First-principles data

SnBiF (tin bismuth fluoride) in P-6m2, on the lattice of SnSbF / rVV10 / density of electronic states g(E) within roughly 0.2 eV on either side of the Fermi level: 0.455 states/eV per atom / ⟨vF⟩: 7.465 10⁵ m/s